formula, case, theory, remark, result
(100) face of bare copper, "ordered monolayer of the sulfonic acid C18H38O3S (R-SO3H → RSO3* + ½ H2, R = octadecyl)", optB88-vdW on rev-vdW-DF2 geometries, this kind of calculation missed its lab check, "packing density with the lowest energy per molecule among 3.94, 4.51 and 5.26 4.51 molecules/nm²"
bare α-Al2O3(0001), "ordered monolayer of the sulfonic acid C18H38O3S (R-SO3H → RSO3* + H*, R = octadecyl, H* on a surface anion)", rev-vdW-DF2, this kind of calculation missed its lab check, "packing density with the lowest energy per molecule among 2.56, 3.41 and 5.11 3.41 molecules/nm²"
bare Mo(110), "ordered monolayer of the amine C8H19N (R-NH2 → RNH2*, R = octyl)", rev-vdW-DF2, this kind of calculation missed its lab check, "packing density with the lowest energy per molecule among 3.58, 4.09 and 4.77 3.58 molecules/nm²"
bare monoclinic HfO2(001), "ordered monolayer of the phosphonic acid C2H7O3P (R-PO(OH)2 → RPO3H* + H*, R = ethyl, H* on a surface anion)", BEEF-vdW on rev-vdW-DF2 geometries, "this kind of calculation missed its lab check; at one density or more, protons moved, so the layer isn't quite the equation's product; at one density or more, includes a rearrangement of the surface", "surface coverage giving the lowest energy per molecule, out of 2.53 and 3.79 2.53 molecules/nm²"
bare Cu2O(111), "ordered monolayer of the sulfonic acid C8H18O3S (R-SO3H → RSO3* + H*, R = octyl, H* on a surface anion)", r2SCAN+rVV10 on rev-vdW-DF2 geometries, "this kind of calculation missed its lab check; a non-stoichiometric surface may be more stable; at one density or more, not every molecule is bonded to the surface; at one density or more, protons moved, so the layer isn't quite the equation's product; at one density or more, includes a rearrangement of the surface", "surface coverage giving the lowest energy per molecule, out of 3.23 and 4.84 3.23 molecules/nm²"
bare W(110), "ordered monolayer of the thiol C12H26S (R-SH → RS* + ½ H2, R = dodecyl)", rev-vdW-DF2, this kind of calculation missed its lab check, "packing density with the lowest energy per molecule among 3.54, 4.04 and 4.72 3.54 molecules/nm²"
bare TiN(100), "ordered monolayer of the carboxylic acid C9H18O2 (R-COOH → RCOO* + ½ H2, R = octyl)", BEEF-vdW on rev-vdW-DF2 geometries, this kind of calculation missed its lab check, "packing density with the lowest energy per molecule among 3.2, 3.74 and 4.48 4.48 molecules/nm²"